Calculated properties

* orthorhombic iron cobalt boride (FeCoB) (#69): r2SCAN electron occupation of the 3d subshell per iron atom 6.7, occupied Fe 3d band center relative to the Fermi level -2.96 eV, electron occupation of the 3d subshell per cobalt atom 7.8, occupied Co 3d band center relative to the Fermi level -2.83 eV, electron occupation of the 2p subshell per boron atom 2.8, occupied B 2p band center relative to the Fermi level -5.32 eV